DFT results

At the r²SCAN level, Cu5Mg (R32, no. 155) shows a D(E) averaged from about 0.2 eV below to about 0.2 eV above E_F of 0.289 states/eV per atom, a polarization-averaged intraband plasma energy of 7.542 eV, an intraband plasma frequency ω_p (E ∥ ab) of 7.334 eV, a free-carrier plasma energy in the c direction of 7.942 eV, an orientation-averaged ρλ product of 8.629 10⁻¹⁶ Ω m² and an in-plane ρ_0 × λ (⊥ c) of 9.037 10⁻¹⁶ Ω m².

At the MACE-MPA-0 (machine-learned potential) level, Li5Ni (P-62m, no. 189) shows a V/N of 15.8 Å^3/atom.

According to HSE06, ordered AlP0.75Sb0.25 (Amm2, no. 38) (+2% uniaxial strain along [100], other dimensions held) has a calculated minimum vertical band gap of 1.285 eV.

According to TASK, Mg2Al2S2Se3 (P-3m1, no. 164) (-4.5% uniaxial strain along [1-100], other dimensions held) has a calculated minimum vertical band gap of 3.383 eV.

According to HSEsol, PdNi2Ga (P4/mmm, no. 123) has a net spin moment of 0.32 μ_B/atom.

According to PBEsol, ordered Cd0.2Mg0.8S0.4Te0.6 (Cm, no. 8) has a mean electronic dielectric constant ε_∞ of 5.660 and a zero-frequency electronic refractive index (directional average) of 2.379.

At the HSE06 level, BaZnGa2Al (I-4m2, no. 119) shows a lowest zone-centre optic mode frequency (negative when imaginary) of 78.46 1/cm.

According to rSCAN, ordered Nb2Si0.5Ge0.5C (P-6m2, no. 187) has a calculated bandgap of 0.00 eV.

According to PBEsol, CdSnO3 (R3c, no. 161) has an E_f of -1.48 eV per atom.

According to PBEsol, zincblende HgSe (F-43m, no. 216) (-2% biaxial strain in the (111) plane) has an E(ε) − E(0) of 6.104 meV per atom and an avg. in-plane stress (+ = tension) of -1.660 GPa.

At the r²SCAN level, Ba3Ca (Fm-3m) (on the lattice of Ba3Sr) (remark: doubtful) shows an electron-phonon mass enhancement parameter λ of 0.365 and an electron mean free path at 300 K of 3.908 nm.

According to PET-MAD-S 1.6 (machine-learned potential), Ca2Ag3 (P-3m1, no. 164) has an elastic stiffness coefficient c44 of 20.75 GPa, a Poisson's ratio (Hill) of 0.368, a longitudinal wave velocity of the polycrystalline aggregate of 2.559 km/s, a transverse sound velocity v_t of the polycrystalline aggregate of 1.170 km/s and an elastic-constant Debye temperature T_D of 131.1 K.

According to HSE06, KCs4CuO2Se (P4/mmm, no. 123) has an E_f of -1.07 eV per atom.

According to SOGGA, In2BiSbTe4 (P2/m, no. 10) has a lowest zone-centre optic mode frequency (negative when imaginary) of 30.33 1/cm.

At the r²SCAN level, Lu2PdAg (P4/mmm, no. 123) shows a length of lattice vector a of 3.464 Å, a c of 7.008 Å, a theoretical density of 11.14 g cm⁻³, a mean distance to the closest neighbouring atom of 2.991 Å, a shortest bond length from Pd to its first coordination sphere of 2.970 Å and a distance from palladium to the furthest atom in its first coordination sphere of 2.970 Å.

At the PET-OMat-S+D3(BJ) (machine-learned potential) level, YAgSe2 (P2/m, no. 10) shows a V/N of 25.3 Å^3/atom.

At the MS-PBEl level, Fe2Co3Ge (P-3m1, no. 164) shows a calculated bandgap of 0.00 eV.

At the HSE06 level, ordered Y3Sn0.5Ge0.5C (Fm-3m, no. 225) shows a calculated bandgap of 0.00 eV.

At the HSE06+D3(BJ) level, ordered MoSe1.5Te0.5 (P-6m2, no. 187) shows an E_f of -0.63 eV per atom.

At the LAK level, Ir7Cu (Fm-3m) (on the lattice of Pt7Cu) (remark: doubtful) shows a D(E) averaged from about 0.2 eV below to about 0.2 eV above E_F of 1.468 states/eV per atom.

At the HSE06 level, ε-Ti2N (P42/mnm, no. 136) (remark: without LO-TO splitting) shows an ω_max(Γ) of 661 1/cm.

At the MACE-MPA-0 (machine-learned potential) level, V3Zn (Pm-3n, no. 223) (on the lattice of V3Au) shows a lowest zone-centre optic mode frequency (negative when imaginary) of -80.23 1/cm.

According to r²SCAN, BaAgSi (P63/mmc) (on the lattice of BaCuSi) has a mean distance to the closest neighbouring atom of 2.765 Å and an average Ag-site bond length (3 nearest neighbors) of 2.411 Å.

According to PET-MAD-S 1.6 (machine-learned potential), ordered WNbGe0.5Si3.5 (P4mm, no. 99) (remark: without LO-TO splitting) has an ω_max(Γ) of 413 1/cm.